{"compound": "Ba6AgAu2", "space_group": "Pnnm, orthorhombic", "system": "Mössbauer signal from 197Au nuclei", "method": "DFT (r2SCAN)", "Au Mössbauer ΔEQ [mm/s]": -0.23, "principal EFG component Vzz at the Au site [×10²¹ V/m²]": -2.10, "asymmetry parameter of the electric field gradient at Au": 0.56}
{"compound": "AuSn2Bi", "space_group": "Cmcm", "system": "197Au Mössbauer spectrum", "method": "r2SCAN+rVV10", "Au Mössbauer ΔEQ [mm/s]": -1.74, "principal EFG component Vzz at the Au site [×10²¹ V/m²]": -14.9, "asymmetry parameter of the electric field gradient at Au": 0.80}
{"compound": "Ba2AuZn3Sn4", "space_group": "P-4m2, tetragonal", "system": "Mössbauer signal from 197Au nuclei", "method": "DFT (r2SCAN)", "Au Mössbauer ΔEQ [mm/s]": -0.81, "principal EFG component Vzz at the Au site [×10²¹ V/m²]": -7.66, "asymmetry parameter of the electric field gradient at Au": 0.00}
{"compound": "Ac4AuI5", "space_group": "C2/m, monoclinic", "system": "Mössbauer signal from 197Au nuclei", "method": "r2SCAN+rVV10", "Au Mössbauer ΔEQ [mm/s]": 2.38, "principal EFG component Vzz at the Au site [×10²¹ V/m²]": 20.1, "asymmetry parameter of the electric field gradient at Au": 0.86}
{"compound": "CaAgAuAl2", "space_group": "Imm2, orthorhombic", "system": "Mössbauer signal from 197Au nuclei", "method": "DFT (r2SCAN)", "Au Mössbauer ΔEQ [mm/s]": -1.86, "principal EFG component Vzz at the Au site [×10²¹ V/m²]": -17.5, "asymmetry parameter of the electric field gradient at Au": 0.03}
{"compound": "BaRhAuBi2", "space_group": "P21/m, monoclinic", "system": "Mössbauer signal from 197Au nuclei", "method": "r2SCAN+rVV10", "Au Mössbauer ΔEQ [mm/s]": -0.53, "principal EFG component Vzz at the Au site [×10²¹ V/m²]": -4.98, "asymmetry parameter of the electric field gradient at Au": 0.16}
{"compound": "BaRhIrB2", "space_group": "I-4m2, tetragonal", "system": "Mössbauer signal from 193Ir nuclei", "method": "DFT (r2SCAN)", "Ir Mössbauer ΔEQ [mm/s]": 5.04, "principal EFG component Vzz at the Ir site [×10²¹ V/m²]": 32.7, "asymmetry parameter of the electric field gradient at Ir": 0.00}
{"compound": "ScNiRhAu", "space_group": "Pmmm, orthorhombic", "system": "Mössbauer signal from 197Au nuclei", "method": "DFT (r2SCAN)", "Au Mössbauer ΔEQ [mm/s]": 1.40, "principal EFG component Vzz at the Au site [×10²¹ V/m²]": 12.3, "asymmetry parameter of the electric field gradient at Au": 0.68}
{"compound": "Sc4IrAl", "space_group": "F-43m", "system": "193Ir Mössbauer spectrum", "method": "DFT (r2SCAN)", "Ir Mössbauer ΔEQ [mm/s]": 4.63, "principal EFG component Vzz at the Ir site [×10²¹ V/m²]": 30.0, "asymmetry parameter of the electric field gradient at Ir": 0.00}
{"compound": "LaNiIrGe2", "space_group": "P4/nmm", "system": "193Ir Mössbauer spectrum", "method": "DFT (r2SCAN)", "Ir Mössbauer ΔEQ [mm/s]": 0.96, "principal EFG component Vzz at the Ir site [×10²¹ V/m²]": 6.21, "asymmetry parameter of the electric field gradient at Ir": 0.00}
{"compound": "V12AuAl3", "space_group": "Pmmm, orthorhombic", "system": "Mössbauer signal from 197Au nuclei", "method": "DFT (r2SCAN)", "Au Mössbauer ΔEQ [mm/s]": 0.24, "principal EFG component Vzz at the Au site [×10²¹ V/m²]": 1.95, "asymmetry parameter of the electric field gradient at Au": 0.98}
{"compound": "Mg5AuGa2", "space_group": "Pbam", "system": "197Au Mössbauer spectrum", "method": "DFT (r2SCAN)", "Au Mössbauer ΔEQ [mm/s]": 0.89, "principal EFG component Vzz at the Au site [×10²¹ V/m²]": 7.59, "asymmetry parameter of the electric field gradient at Au": 0.83}